formula  functional  remark  thermochemical threshold energy at 0 K [eV]
process ZnClBr(g) + e⁻ → ZnCl(g) + Br⁺(g) + 2e⁻  ωB97M-V//ωB97X-D3(BJ)  not checked against measurements  15.51
gas-phase ion-pair formation e⁻ + ZrMeF3 → ZrMeF2⁺ + F⁻ + e⁻  PBE0-D3(BJ)//ωB97X-D3(BJ)  not checked against measurements  10.74